monoclinic hafnia, substitutional Ni impurity at the Hf site, charge -1, spin 1/2, about C1 symmetry, nucleus: Ni with 6 O at 1.86 to 2.22 Å, part of the defect and with the most spin
functional: DD-PBE0 on HSE06 geometries
remark: the ground state is unsure
net spin within the atom's Voronoi cell: 0.991 electrons

the gas-phase ligand exchange WCl6 + BH3 → WHCl5 + BH2Cl
functional: ωB97M-V//ωB97X-D3(BJ) (ωB97X-V for some structures)
remark: not checked against measurements; one step's saddle wasn't found in DFT
H(TS) − ΣH(isolated starting reactants) at 298 K for step 1 of 2 on the singlet path: 17.6 kJ mol⁻¹

aqueous Ga-P scission with H3PO4 as the etching species (Ga(OH)2(H2O)-PH2 cluster for GaP), 3 further explicit waters, etchant at 1 mol/L, a path on which the metal first binds the new group
functional: LC-ωPBE-D3(BJ)/SMD//B3LYP-D4
remark: this method missed its lab check; the change with temperature is unreliable; the metal has fewer neighbors than in many solids, so may react far more easily than its film; the metal may hold too few waters; ωB97M-V's barriers on metals are below measured ones
per-bond log10 TST rate (rate in s⁻¹) for 1 M etchant at T = 80 °C: 4.2
per-bond log10 TST rate (rate in s⁻¹) for 1 M etchant at T = 160 °C: 5.7

gas-phase reaction ZnMe(OEt) → ZnMe + OEt
functional: a collision-limit estimate on ωB97M-V//PBE0-D3(BJ)
remark: not checked against measurements; unsure, as CCSD(T) disagrees
log10 of the upper-bound first-order rate constant (s⁻¹) in the high-pressure limit at 200 °C: -21.5
log10 of the upper-bound first-order rate constant (s⁻¹) in the high-pressure limit at 300 °C: -14.6
log10 of the upper-bound first-order rate constant (s⁻¹) in the high-pressure limit at 400 °C: -9.7

PtAl2 (platinum dialuminide) (space group #225), one O atom captured by the Al monovacancy
functional: RPBE on rescaled r2SCAN geometries
remark: not checked against measurements; a lower, broken-up form of the interstitial isn't counted
log10 of the vacancy-to-host-atom ratio at which half of the oxygen is trapped at 100 °C: -10.9
log10 of the vacancy-to-host-atom ratio at which half of the oxygen is trapped at 400 °C: -6.1
log10 of the vacancy-to-host-atom ratio at which half of the oxygen is trapped at 800 °C: -3.9

clean Ir(111), I atom (bonded to 3 Ir of the surface; one of 2 alike) of reacted TiI4 (split into I2Ti (on Ir) and 2 × I (on Ir)), coverage 0.98 per nm²
functional: r2SCAN ΔSCF on r2SCAN+rVV10 geometries
remark: not checked against measurements; other products may be lower
core-level I 3d5/2 binding-energy shift (relative to I bonded to Ti in gaseous titanium tetraiodide, after adding the adsorbate-free surface's work function): -0.83 eV
initial-state part of the I 3d5/2 shift (relative to I bonded to Ti in gaseous titanium tetraiodide, after adding the adsorbate-free surface's work function): 1.87 eV
final-state (screening) part of the I 3d5/2 shift (relative to I bonded to Ti in gaseous titanium tetraiodide, after adding the adsorbate-free surface's work function): -2.70 eV

rutile GeO2 (space group P42/mnm), F on O's site next to a vacancy of Ge, charge -3, atom: O with 2 Ge at 1.75 to 1.76 Å, 2.0 Å from the defect
functional: DFT (r2SCAN)
ground-state Bader charge of O: -1.27 e
Δq_Bader(O) relative to the pristine bulk: 0.02 e

an As dangling bond (backed by one Al, one Ga and one In) near the interface of Al2O3 on As-terminated In0.5Ga0.5As(001), 1.1 Å into the In0.5Ga0.5As from interface 1, the upper As-terminated (001) face of In0.5Ga0.5As against Al2O3, total charge 0, reaction: among the atoms of As• + HF, a step that breaks F-H and forms As-H
functional: DFT (r2SCAN)
remark: one path at one site in one model; a more direct path may be much lower; not checked against measurements
energy of the transition state with respect to the neutral dangling bond plus free HF: 0.03 eV